First-principles data

formula; case; method; remark; result
wet-etch step in which HF in water breaks the Si-N bond of the SiCN cluster model SiF3-NHSi(CH3)3; 3 further explicit waters, etchant at 1 mol/L, associative path; ωB97M-V/SMD//B3LYP-D4; "this method missed its lab check; in ωB97M-V/SMD it lies below a neighboring minimum, so is no barrier from that side"; ΔG of TS2 vs. separated reactants (H transfer, 25 °C) 2.0 kJ mol⁻¹
amorphous ternary oxide containing indium and gallium in a mole ratio of 1 to 5; "Ga atom (with a share of the trapped electrons; neighbours O at 1.84, 1.86 and 1.92 Å; nearest metal Ga at 2.42 Å; 2.21 Å from the defect) at an O vacancy (charge 0; the missing O was bonded to 3 Ga; nearest metals Ga at 1.7 Å, Ga at 2.2 Å, Ga at 2.2 Å, Ga at 3.4 Å and Ga at 3.5 Å)"; HSE06 on r2SCAN geometries; "such values missed their lab check; a learned potential made the glass; includes a lasting rearrangement of the glass"; "⁷¹Ga quadrupole coupling constant (C_Q) -27.8 MHz; EFG tensor asymmetry 0.42"
m-ZrO2; chlorine substitutional on oxygen, on the O site with 3 Zr neighbours at a mean 2.09 Å, net spin 0 μB at charge +1 and 1 μB at charge 0; hybrid DFT (HSE06); "from an extrapolated curve; such values missed their lab check"; "ΔE_rel at q = 0, initial geometry q = +1 0.71 eV; Huang-Rhys parameter for charge state 0, from the relaxed geometry of charge state +1 15"
zinc-blende BN; magnesium substitutional on boron, charge 0, spin 1/2, about C3v symmetry, nucleus: B with 4 N at 1.50 to 1.59 Å, 3.23 Å from the atom with the most spin, mean of 6 alike; hybrid DFT (HSE06); the sign means little, as η is near 1; "boron-11 quadrupole coupling constant (QCC) -0.58 MHz; asymmetry parameter of the electric-field-gradient (EFG) tensor 0.96"